a-InZnO (In:Zn = 2:1), O atom (bonded to 3 In and 1 Zn; 2.74 Å from the defect) at an O vacancy holding one H (charge -1; as H on metal; the missing O was bonded to 3 In; nearest metals In at 1.8 Å, In at 2.1 Å, In at 2.7 Å, In at 3.5 Å and In at 3.6 Å); HSE06 on r²SCAN geometries (remark: such values missed their lab check; a learned potential made the glass; it may ionize in a larger cell; metals trap two of the electrons, and in HSE06 such forms are almost never as stable as charge +1); quadrupole coupling C_Q of ¹⁷O: 3.41 MHz
CoSi [P213, #198], unsupported 1.75-nm-thick nanosheet with (100) faces, made, 32 atomic layers thick, Co/Si termination on both sides, each cut 0.87 Å above the adjacent Co/Si layer, ordered N adsorption on the top side at a coverage of 5.2 atoms/nm²; r²SCAN (remark: magnetic here, unlike the bulk, perhaps spuriously; functionals differ widely on its moments); largest atomic magnetic moment: 0.86 μB; lowest atomic magnetic moment (negative if opposed to the largest): -0.63 μB; net sum of the atomic magnetic moments (per 33-atom cell): 1.71 μB
monoclinic HfO2 [P21/c, #14], carbon–scandium complex (C(O)–Sc(Hf)), ground-state configuration in each charge state; r²SCAN (remark: the supercell may bias an open shell's anisotropy; not checked against measurements); lowest principal value of the elastic dipole (positive if it expands the crystal) (charge +2, Fermi level at the valence band top): -7.8 eV; middle principal value of the elastic dipole (positive if it expands the crystal) (charge +2, Fermi level at the valence band top): 0.5 eV; highest principal value of the elastic dipole (positive if it expands the crystal) (charge +2, Fermi level at the valence band top): 3.1 eV
gas-phase ligand-exchange reaction SiH2I2 + SiH(CH3)3 → SiH3I + SiI(CH3)3; ωB97M-V//ωB97X-D3(BJ) (remark: not checked against measurements; part of the path wasn't followed, so the barrier may be higher); activation enthalpy at 298 K (from separated reactants, singlet path): 132.9 kJ/mol
single Ir adatom at a close-packed step on the Nb(110) surface; GGA-PBEsol (remark: the same calculation in r2SCAN+rVV10 missed its lab check on metal adatoms; the adatom is metastable, as it's lower once it enters or rearranges the surface); adsorption energy at the step's foot, from the free atom (negative if bound): -9.040 eV
a-InGaO (In:Ga = 1:2), O atom (bonded to 1 In and 2 Ga; 3.15 Å from the defect) at interstitial H (charge -1; as H on metal; nearest metals Ga at 1.6 Å, Ga at 1.8 Å, Ga at 2.9 Å, Ga at 3.1 Å and In at 3.2 Å); r²SCAN (remark: such values missed their lab check; a learned potential made the glass; usually not the lowest form at this charge; includes a lasting rearrangement of the glass); quadrupole coupling C_Q of ¹⁷O: 6.34 MHz; field-gradient asymmetry η: 0.45
bare Si(111) reconstructed 2×2 with adatoms and rest atoms, C atom (bonded to H and 2 C; C-C 1.34 to 1.48 Å; one of 2 alike) of intact adsorbed aniline, surface coverage 0.65 nm⁻²; r²SCAN ΔSCF on r²SCAN+rVV10 geometries (remark: not checked against measurements; the real surface's full reconstruction is left out); initial-state part of the C 1s shift (relative to C bonded to H and 2 C in gaseous aniline, a mean over 2 such atoms): 0.98 eV
Al vacancy in the interfacial region of pseudomorphic Al0.5Ga0.5N on GaN(0001), depth 1.6 Å in Al0.5Ga0.5N from interface 1, GaN Ga-face (0001) contacting Al0.5Ga0.5N, bonded to 4 N; HSE06 (remark: one site in one model; one charge is only metastable; the defect moves or rebonds away from this site; this method missed its lab check); transition level above valence band of GaN (+4/+3): -0.03 eV; transition level below conduction band of GaN (+4/+3): 3.24 eV; transition level above valence band of Al0.5Ga0.5N (+4/+3): 0.30 eV; transition level below conduction band of Al0.5Ga0.5N (+4/+3): 3.85 eV